First-principles data

[DFT-r2SCAN] As vacancy with extra F near the As-terminated In0.5Ga0.5As(001)/Al2O3 interface, 1.1 Å deep in In0.5Ga0.5As, interface 1, top As-terminated In0.5Ga0.5As(001)/Al2O3 interface (remark: one site in one model; a metastable level in HSE06; the same calculation in HSE06 missed its lab check): defect transition level (+1/0) above E_V of In0.5Ga0.5As = 0.12 eV